DFT results

## Ba$_{4}$Ag$_{3}$Si$_{20}$ (R3c, no. 161), (02-21) slab
r2SCAN results
E$_{surf}$: 0.90 J m-2

## Mo2CCl2 (P-3m1), (0001) surface
r²SCAN+rVV10 results
ionization energy: 4.79 eV

## CaLa2Cu6 (P6/mmm)
r2SCAN results
crystal density: 6.36 g/cm3
E$_{hull}$ (compound itself excluded from the hull): 19 meV atom⁻¹
E$_{coh}$: 3.85 eV atom⁻¹
N(E$_{F}$): 0.60 per eV per atom

## Ni$_{2}$Pd$_{6}$CuAu$_{3}$Al$_{6}$ (Amm2, no. 38)
r2SCAN results
shear modulus: 48 GPa
elastic modulus: 132 GPa